First-principles data

We ran DFT-PBEsol on Y2Ru3Co in R-3m and found that its maximum local spin moment is 0.000 μB.
We ran DFT-PBEsol on RbFeS2 (001) in C2/c (film thickness 7.2 Å) and found that its maximum local spin moment is 2.150 μB.
When perovskite YCrO3 (100) (film thickness 8.3 Å) is calculated with DFT-PBEsol (remark: not the ground state), the maximum local spin moment is 2.201 μB.
When a neutral vacancy on the Mn sublattice in MnZnF4 in Cmmm (calculated in a cell of 24 atoms) is calculated with DFT-PBE (remark: doubtful), the maximum local spin moment is 4.533 μB.
When CrTaO4 in I41md is calculated with HSE03, the maximum local spin moment is 2.882 μB.
When an ultrathin sheet of MnBi2Se2Te2 in R-3m (N = 2 layers) is calculated with DFT-PBE, the maximum local spin moment is 4.226 μB.
We ran hybrid DFT (HSE06) on InVO3 in R32 and found that its maximum local spin moment is 1.570 μB.
When a neutral vacancy on the S sublattice in a sheet of ZrS2 (calculated in a cell of 36 atoms) is calculated with PW91, the maximum local spin moment is 0.003 μB.